Simulation summary

When Pm-3m PbTiO3(100) on P4/nmm CaHCl(001) is calculated with r2SCAN+rVV10, the work of separation is 0.569 J/m², the shortest distance across is 2.72 Å and the interface dipole is 0.808 eV.

We ran r2SCAN+rVV10 on tetragonal ZnCN2(110)/cubic ZnSe(110) and found that its work of separation is 0.383 J/m², its shortest distance across is 2.06 Å and its interface dipole is 0.150 eV.

When hexagonal CoSn(10-10)/orthorhombic GeAsSe(001) is calculated with r2SCAN+rVV10 (remark: this method failed a lab check: work of separation), the work of separation is 0.948 J/m².

When orthorhombic Ta3S2(010)/orthorhombic SrTa2O6(100) is calculated with r2SCAN+rVV10 (remark: this method failed a lab check: work of separation), the work of separation is 1.03 J/m².

We ran r2SCAN+rVV10 on Fm-3m Cu(110) on R3m CsGeI3(11-20), fit 2 (remark: this method failed a lab check: work of separation) and found that its work of separation is 0.962 J/m².

We ran r2SCAN+rVV10 on hexagonal MoS2(0001)/cubic PbS(111) and found that its work of separation is 0.260 J/m², its shortest distance across is 3.29 Å and its interface dipole is 0.549 eV.

We ran r2SCAN+rVV10 on P63/mmc MoS2(0001) on P42/mnm ZnF2(101) and found that its work of separation is 0.338 J/m², its shortest distance across is 2.93 Å and its interface dipole is -0.157 eV.

We ran r2SCAN+rVV10 on rhombohedral Bi2Te2S(0001)/rhombohedral Sb2Te2Se(0001) and found that its work of separation is 0.315 J/m², its shortest distance across is 3.97 Å and its interface dipole is 0.0308 eV.

We ran r2SCAN+rVV10 on cubic Fe(100)/cubic Ag(100) and found that its work of separation is 3.09 J/m², its shortest distance across is 2.76 Å and its contact potential is -0.494 eV.

When cubic CaS(100)/rhombohedral NaInSe2(10-14) is calculated with r2SCAN+rVV10, the work of separation is 0.927 J/m², the shortest distance across is 2.77 Å and the interface dipole is -0.959 eV.

We ran r2SCAN+rVV10 on cubic AlP(100)/cubic NaH(100) and found that its work of separation is 1.10 J/m², its shortest distance across is 1.68 Å and its interface dipole is 2.50 eV.

When rhombohedral AlF3(11-20)/cubic SrF2(110), coincidence cell 2 is calculated with r2SCAN+rVV10, the work of separation is 0.779 J/m², the shortest distance across is 1.72 Å and the interface dipole is 2.60 eV.

When orthorhombic SrCaSn(101)/rhombohedral RbHoSe2(10-11) is calculated with r2SCAN+rVV10, the work of separation is 0.515 J/m², the shortest distance across is 3.05 Å and the interface dipole is 0.864 eV.

We ran r2SCAN+rVV10 on monoclinic MgWO4(010)/cubic PbSe(100) and found that its work of separation is 0.376 J/m², its shortest distance across is 2.83 Å and its interface dipole is -0.0465 eV.

When cubic PrMg(100)/cubic BeSe(110) is calculated with r2SCAN+rVV10 (remark: this method failed a lab check: work of separation), the work of separation is 0.978 J/m².

We ran r2SCAN+rVV10 on cubic PtSn2(110)/cubic TaN(100) and found that its work of separation is 1.62 J/m², its shortest distance across is 2.64 Å and its contact potential is 1.49 eV.

When hexagonal BaAg5(0001)/orthorhombic BaAg2(011) is calculated with r2SCAN+rVV10, the work of separation is 1.35 J/m², the shortest distance across is 2.69 Å and the contact potential is 1.92 eV.

When cubic ScNiBi(110)/monoclinic ZrS3(001) is calculated with r2SCAN+rVV10, the work of separation is 1.16 J/m², the shortest distance across is 2.19 Å and the interface dipole is -1.05 eV.

We ran r2SCAN+rVV10 on P-3m1 CaMg2Sb2(0001) on I-42d CuInS2(110) and found that its work of separation is 0.903 J/m², its shortest distance across is 2.39 Å and its interface dipole is -1.31 eV.

We ran r2SCAN+rVV10 on cubic Li(100)/tetragonal NbRu(101), coincidence cell 4 and found that its work of separation is 2.19 J/m², its shortest distance across is 2.61 Å and its contact potential is -1.45 eV.

When cubic PtAl(100)/cubic HfW2(100) is calculated with r2SCAN+rVV10, the work of separation is 3.75 J/m², the shortest distance across is 2.51 Å and the contact potential is 0.634 eV.

We ran r2SCAN+rVV10 on orthorhombic PdSi(011)/hexagonal SrAg5(10-10) and found that its work of separation is 2.23 J/m², its shortest distance across is 2.35 Å and its contact potential is 1.73 eV.

We ran r2SCAN+rVV10 on hexagonal TaS2(0001)/hexagonal InGaO3(0001) (remark: this method failed a lab check: work of separation) and found that its work of separation is 0.279 J/m².

When rhombohedral CaSnO3(01-12)/4H SiC(0001)B, coincidence cell 2 is calculated with r2SCAN+rVV10, the work of separation is 2.28 J/m², the shortest distance across is 1.58 Å and the interface dipole is -1.43 eV.